DFT results

PBEsol on r2SCAN geometries gives the recoil ejection of N from the surface of pristine ZrN(100) (nitrogen at the very top of the slab, attached through 5 N–Zr bonds, recoiling perpendicularly outward, 0 K, 0.84 nm² cell) (remark: not checked against measurements) a frozen-atom removal energy (to take neutral N far away with every atom frozen) of 9.02 eV.

ωB97M-V/SMD//B3LYP-D4 predicts that the breaking of the silicon–silicon bond in SiH3-SiH3 (a molecular model of silicon) by the HF2⁻ ion in water (3 extra explicit H2O, [etchant] = 1 M, associative pathway) (remark: this method missed its lab check; in ωB97M-V/SMD it lies below a neighboring minimum, so is no barrier from that side) has a Gibbs energy of the third transition state relative to the separated reactants (Si-F forms and H transfer, 25 °C) of 88.1 kJ/mol and a Gibbs energy of the fourth transition state relative to the separated reactants (2 H transfers, 25 °C) of 81.2 kJ/mol.

rev-vdW-DF2 predicts that the reaction Ir(cyclo[CCH2CH2CHCHCH2CH2CH])* → Ir* + cyclo[CCH2CH2CHCHCH2CH2CH]* on Ir(111) precovered with 3.9 C per nm² (in-plane cell area 1.03 nm²) (remark: this method puts whole depositions too far uphill; the layer rearranges into a higher form than its reference, and a lower one may exist; the search may have missed a lower arrangement of the layer) has a reaction energy (each species adsorbed separately) of 1.53 eV.

harmonic transition-state theory on RPBE//rev-vdW-DF2 predicts that the reaction Si2H6* + Cl* → SiH3SiH2* + HCl* on Mo/Si-terminated tetragonal MoSi2(110) (remark: an adsorbate has partly split) has a log10 of the forward rate constant in s⁻¹ (200 °C, per site at unit coverages) of 1.1, a log10 of the forward rate constant in s⁻¹ (300 °C, per site at unit coverages) of 3.2, a log10 of the forward rate constant in s⁻¹ (400 °C, per site at unit coverages) of 4.6 and a log10 of the backward rate constant in s⁻¹ (300 °C, per site at unit coverages) of 10.6.

ωB97M-V//r2SCAN+rVV10 predicts that bis(ethylcyclopentadienyl)ruthenium adsorbed on a full inhibitor layer of trichloro(propyl)silane (bound by Si(nPr)Cl3 + H* → SiC3H7Cl2* + HCl; 2.6 per nm²), less one molecule per cell, on amorphous Si3N4, surface groups: 4.3 NH2/nm² + 4.3 NH/nm² (A = 1.16 nm² per cell) (remark: not checked against measurements; one patch of a glass that a learned potential made; the slab has a lower form) has a molecular adsorption energy (negative if bound) of -0.89 eV.

HSE06 on r2SCAN+rVV10 geometries predicts that a Pca2_1 Hf0.5Zr0.5O2 (101) slab in vacuum (8 cation layers) (polar axis c, Hf and Zr in alternate planes, at -3% biaxial strain, with 1 × (OH⁻ added on the positive face and H⁺ added on the negative face) per 35 Å² cell) (remark: not checked against measurements; sensitive to the arrangement of H; the k-mesh can miss a band edge) has an ionisation energy (polarization's positive face) of 6.91 eV, an ionisation energy (polarization's negative face) of 6.85 eV, an electron affinity (polarization's positive face) of 1.61 eV, an electron affinity (polarization's negative face) of 1.55 eV and a computed band gap (counting any surface states) of 5.30 eV.

RPBE//r2SCAN+rVV10 predicts that the reaction O-H* + NbCl5 → O-NbCl4* + HCl (first ligand exchange) on α-cristobalite SiO2(101) at a hydroxyl coverage of 4.9 nm⁻² (one OH per silanol Si) (in-plane supercell area of 1.63 nm²) (remark: not checked against measurements) has an adsorption energy before reaction (negative if bound) of 0.25 eV, a reaction energy (from the separated reactants to the separated products) of 0.06 eV, a reaction energy (from the separated reactants to the separated products, at the best site found) of 0.43 eV, a reaction energy (from the separated reactants to the adsorbed products, before desorption) of 0.37 eV and a desorption energy of the gaseous product of -0.31 eV.

rev-vdW-DF2//r2SCAN+rVV10 gives the reaction C2H3O2* + H2 → AcOH + H* at a full inhibitor layer of acetic acid (bound by AcOH + OH* → C2H3O2* + H2O; 4.5 per nm²) on monoclinic ZrO2(-111), hydroxylated (4.5 bridging OH per nm²) (A = 1.33 nm² per cell) (remark: r2SCAN+rVV10 missed its lab check on layers' densities and losses) a reaction energy (from the separated reactants to the adsorbed products) of 0.92 eV, a reaction energy (from the separated reactants to the separated products) of 2.12 eV and a desorption energy of the gaseous product of 1.20 eV.

PBE0-D3(BJ)//ωB97X-D3(BJ) gives the GeH3⁻ + Br dissociation channel of electron attachment to an isolated GeH3Br molecule (remark: not checked against measurements) a thermochemical threshold energy at 0 K of 1.92 eV.

ωB97M-V//ωB97X-D3(BJ) gives the gas-phase dissociative ionization e⁻ + SiCl(OH) → Si(OH)⁺ + Cl + 2 e⁻ (remark: not checked against measurements) a thermochemical threshold energy at 0 K of 11.16 eV.

PBE0-D3(BJ)//ωB97X-D3(BJ) gives the gas-phase dissociative ionization e⁻ + Ge(OH)(OiPr) → Ge(OiPr) + OH⁺ + 2 e⁻ (remark: not checked against measurements) a thermochemical threshold energy at 0 K of 17.34 eV.

PBEsol predicts that Al segregated to the coincidence interface between Mo(001) and TiN(001) (1 solute per 0.79 nm², 8:9 surface unit cell match, twist angle 45°, TiN strain -0.7% and -0.7%) (remark: the same calculation in r2SCAN missed its lab check; an idealized interface, with no sites tried inside the TiN) has a Rice-Wang change in the work of separation per solute atom (negative if embrittling) (solute on the Mo fracture surface) of -0.16 eV.

PBEsol predicts that Gd,Ge-codoped m-Hf0.5Zr0.5O2 (P21/c), 6.25% Gd and 3.12% Ge per cation site, compensating V_O on 1.56% of O sites (fully relaxed Zr15Hf14Gd2GeO63 supercell, one special quasi-random structure) (remark: not checked against measurements) has an energy relative to the polar Pca21 phase of -42.3 meV per formula unit.

binary-encounter-Bethe (BEB) theory on Hartree-Fock orbitals with an ωB97M-V threshold gives gaseous SiCl3(O2CH) (name: trichloro(formato)silane) (remark: not checked against measurements) an electron-impact ionization rate coefficient (Maxwellian electrons, kT = 2 eV) of 1.4e-16 m³/s, an electron-impact ionization rate coefficient (Maxwellian electrons, kT = 3 eV) of 1.6e-15 m³/s, an electron-impact ionization rate coefficient (Maxwellian electrons, kT = 5 eV) of 1.4e-14 m³/s and an electron-impact ionization rate coefficient (Maxwellian electrons, kT = 10 eV) of 8.7e-14 m³/s.

r2SCAN gives an O atom (neighbours Ga at 1.82 Å (which has 4 O), Zn at 1.87 Å (4 O), Zn at 1.95 Å (5 O); 2.42 Å from the defect) at interstitial H (charge 0; as H on metal; nearest metals Zn at 1.6 Å, Zn at 1.8 Å, Zn at 2.4 Å, Zn at 3.2 Å and Zn at 3.3 Å) in amorphous In-Ga-Zn-O (In:Ga:Zn = 5:1:6) (remark: a learned potential made the glass; the structure isn't a minimum in HSE06; this form is never the stable one in HSE06) an isotropic ¹⁷O hyperfine coupling of -29.1 MHz, a principal ¹⁷O hyperfine value (smallest in size) of -7.3 MHz, a principal ¹⁷O hyperfine value (middle in size) of -7.7 MHz and a principal ¹⁷O hyperfine value (largest in size) of -72.4 MHz.

rev-vdW-DF2 predicts that the step NH* + O* → OH* + N* on the (111) facet of Cu (remark: this method missed its lab check) has an activation barrier from the separately adsorbed reactants of 1.52 eV.